DFT results

r2SCAN run on KNaGeO3 (space group Pna21) finished: highest polar LO phonon frequency = 868 cm-1
r2SCAN run on Bi2TiO5 (space group Pnma) (remark: has imaginary modes) finished: highest polar LO phonon frequency = 844 cm-1
r2SCAN run on PbAs2O6 (space group P-31m) finished: highest polar LO phonon frequency = 756 cm-1
r2SCAN and r2SCAN+rVV10 run on MgBeTe2 (space group P-4m2) finished: highest polar LO phonon frequency = 468 cm-1
r2SCAN+U and HSE06 run on CrNbO4 (space group C2/m) finished: highest polar LO phonon frequency = 1001 cm-1
r2SCAN and HSE06 run on Ba2ScRuO6 (space group Fm-3m) finished: highest polar LO phonon frequency = 717 cm-1
r2SCAN and r2SCAN+rVV10 run on ordered Cd0.75Zn0.25Se (space group P-43m) finished: highest polar LO phonon frequency = 221 cm-1
r2SCAN and r2SCAN+rVV10 run on TlTbTe2 (space group R-3m) finished: highest polar LO phonon frequency = 161 cm-1
r2SCAN+U and HSE06 run on ZnNiGaO4 (space group C2/c) finished: highest polar LO phonon frequency = 688 cm-1
r2SCAN run on bixbyite In2O3 finished: highest polar LO phonon frequency = 614 cm-1
r2SCAN run on La2SeSF2 (space group P4mm) finished: highest polar LO phonon frequency = 387 cm-1
r2SCAN run on SrBiO(BO3) (space group P21/c) finished: highest polar LO phonon frequency = 1337 cm-1
r2SCAN and r2SCAN+rVV10 run on K2AgSb (space group Cmcm) finished: highest polar LO phonon frequency = 203 cm-1
r2SCAN run on BaCaZnS3 (space group Cmcm) finished: highest polar LO phonon frequency = 337 cm-1
r2SCAN+U and HSE06 run on CeNbO4 (space group C2/c) finished: highest polar LO phonon frequency = 843 cm-1
r2SCAN run on Ba2Cu2O5 (space group Pna21) finished: highest polar LO phonon frequency = 683 cm-1
r2SCAN run on InAl2P3 (space group Cc) finished: highest polar LO phonon frequency = 478 cm-1
r2SCAN and r2SCAN+rVV10 run on AlPSe4 (space group C2/c) finished: highest polar LO phonon frequency = 481 cm-1
r2SCAN and r2SCAN+rVV10 run on AgInGeSe4 (space group I-4) finished: highest polar LO phonon frequency = 289 cm-1
r2SCAN and r2SCAN+rVV10 run on Sn3As4 (space group P-43m) finished: highest polar LO phonon frequency = 237 cm-1
r2SCAN and HSE06 run on Li2CuO2 (space group C2/m) finished: highest polar LO phonon frequency = 719 cm-1
r2SCAN run on SrZn(CO3)2 (space group R-3) finished: highest polar LO phonon frequency = 1560 cm-1
r2SCAN+U and HSE06 run on SrMgFe(PO4)2 (space group P-1) finished: highest polar LO phonon frequency = 1170 cm-1
r2SCAN and r2SCAN+rVV10 run on Ba4PdP2 (space group I-42d) finished: highest polar LO phonon frequency = 252 cm-1
r2SCAN+U and HSE06 run on Ca2MnZrO6 (space group P21/c) finished: highest polar LO phonon frequency = 769 cm-1
r2SCAN+U and HSE06 run on MnSO4 (space group Pnma) finished: highest polar LO phonon frequency = 1245 cm-1
r2SCAN and r2SCAN+rVV10 run on C6H12Li2O12S2 (space group P-1) finished: highest polar LO phonon frequency = 3703 cm-1
r2SCAN run on Pr3Si2O7Cl3 (space group P21) finished: highest polar LO phonon frequency = 1087 cm-1
r2SCAN run on Ba2As2O7 (space group P-1) finished: highest polar LO phonon frequency = 925 cm-1
r2SCAN and r2SCAN+rVV10 run on AgIn5Se4S4 (space group P-42m) finished: highest polar LO phonon frequency = 325 cm-1
r2SCAN and r2SCAN+rVV10 run on CsLuCdTe3 (space group Cmcm) finished: highest polar LO phonon frequency = 178 cm-1
r2SCAN and r2SCAN+rVV10 run on TeSe2 (space group C2) finished: highest polar LO phonon frequency = 195 cm-1